DFT results

## Pb4S2TeSe (Fmm2)
HSE06 results
remark: doubtful: it includes the strain energy of another functional's geometry
mixing enthalpy with respect to Pmm2 Pb₂STe and Pmm2 Pb₂SSe: -4.643 meV atom⁻¹